First-principles data

Calculations on interstitial F in amorphous In-Ga-Zn oxide (In:Ga:Zn = 1:1:2) (at a site where it rests at charge -1 as a fluoride ion, with F bonded to In at 2.19 Å, In at 2.20 Å, Zn at 2.27 Å, Fermi level at the conduction band minimum, against ½F2) with HSE06 (relaxed in HSE06) (remark: a learned potential made the glass; not checked against measurements; one site in one model) yield a formation energy in charge state -1 of -3.47 eV.